We ran r2SCAN+rVV10 on the etch step (*O)3Si(CH3) + HF(g) + HF(g) → (*O)2SiF(CH3) + *OH + HF(g) (HF breaking the Si-O back bond, with a second HF as the proton's relay) on SiO<sub>2</sub> (amorphous, Si-CH<sub>3</sub> coverage 4.1 nm⁻²) (Si center with bond distances of 1.61, 1.64 and 1.66 Å to O and 1.84 Å to C before reaction, 1.66 Å bond cleaved, 1.45 nm² simulation cell) (remark: one patch of a glass that a learned potential made; one site of one small amorphous model) and found that its Si-F distance at the transition state (a bond that the reaction forms) is 1.98 Å, its F-H distance at the transition state (a bond that the reaction forms) is 1.10 Å, its O-H distance at the transition state (a bond that the reaction forms) is 1.09 Å, its F-H distance at the transition state (a bond that the reaction breaks, shorter of two) is 1.19 Å, its F-H distance at the transition state (a bond that the reaction breaks, longer of two) is 1.30 Å and its scissile Si–O bond length in the transition structure is 1.84 Å. We ran r2SCAN+rVV10 on the etch step (*Si)3Si(CH3) + HF(g) + H2O(g) → (*Si)2SiF(CH3) + *SiH + H2O(g) (HF breaking the Si-Si back bond, with H2O as the proton's relay) on CH<sub>3</sub>-passivated Si(111) with one CH<sub>3</sub> per outermost Si atom (A<sub>cell</sub> = 1.15 nm²) and found that its Si-F distance at the transition state (a bond that the reaction forms) is 1.95 Å, its O-H distance at the transition state (a bond that the reaction forms) is 1.02 Å, its Si-H distance at the transition state (a bond that the reaction forms) is 1.84 Å, its scissile F–H bond length in the transition structure is 1.48 Å, its scissile O–H bond length in the transition structure is 1.35 Å and its scissile Si–Si bond length in the transition-state geometry is 2.56 Å. We ran r2SCAN+rVV10 on the etch step (*Ge)2(*GeH)SiH + HF(g) → (*Ge)2SiHF + *GeH2 (HF breaking the Si-Ge dimer bond) on Si<sub>0.5</sub>Ge<sub>0.5</sub>(100)(2×1) with one H per dimer atom (initial bond lengths at one Si site: Si–H 1.49 Å, Si–Ge 2.38, 2.39, 2.44 Å, cell area 1.22 nm²) (remark: one random arrangement of the alloy) and found that its silicon-fluorine distance in the transition-state geometry, for the bond that forms is 2.08 Å, its germanium-hydrogen distance in the transition-state geometry, for the bond that forms is 2.05 Å, its F-H separation at the saddle point (bond broken in the reaction) is 1.01 Å, its Si-Ge separation at the saddle point (bond broken in the reaction) is 3.07 Å and its lower-bound estimate of the imaginary harmonic frequency at the transition state is 304 1/cm. When the etch step (*N)3SiF + COF2(g) → (*N)2SiF2 + *N(COF) (COF2 breaking the Si-N back bond) on non-crystalline Si<sub>3</sub>N<sub>4</sub> with areal densities of 4.3 fluorine atoms/nm² and 4.3 NH groups/nm² (site: Si, initial bonds: F 1.58 Å, N 1.73 Å, N 1.77 Å, N 1.80 Å, bond broken: 1.77 Å, cell area: 1.16 nm²) is calculated with r2SCAN+rVV10 (remark: one patch of a glass that a learned potential made; one site of one small amorphous model; the surface is metastable, as it has a lower form), the Si-F distance at the transition state (a bond that the reaction forms) is 2.02 Å, the N-C distance at the transition state (a bond that the reaction forms) is 1.42 Å, the scissile F–C bond length in the transition structure is 1.66 Å, the scissile Si–N bond length in the transition structure is 1.95 Å and the TS imag. freq. (lower limit) is 305 1/cm. We ran r2SCAN+rVV10 on the etch step (*NH)2(*O)SiF + HF(g) + HF(g) → (*NH)(*O)SiF2 + *NH2 + HF(g) (HF breaking the Si-N back bond, with a second HF as the proton's relay) on amorphous Si<sub>2</sub>N<sub>2</sub>O surface with 1.7 NH<sub>2</sub>/nm², 3.4 OH/nm² and 3.4 NH/nm² (Si center with initial d(Si–F) = 1.59 Å, d(Si–O) = 1.64 Å and d(Si–N) = 1.69, 1.71 Å, breaking the 1.71 Å bond, cell area 1.18 nm²) (remark: one patch of a glass that a learned potential made; one site of one small amorphous model; the saddle covers only a later part of the step; the saddle covers only part of the step; the surface is metastable, as it has a lower form) and found that its Si-F distance at the transition state (a bond that the reaction forms) is 2.17 Å, its F-H distance at the transition state (a bond that the reaction forms) is 1.09 Å, its N-H distance at the transition state (a bond that the reaction forms) is 1.03 Å, its F-H distance at the transition state (a bond that the reaction breaks, shorter of two) is 1.20 Å, its F-H distance at the transition state (a bond that the reaction breaks, longer of two) is 2.52 Å and its scissile Si–N bond length in the transition structure is 1.84 Å.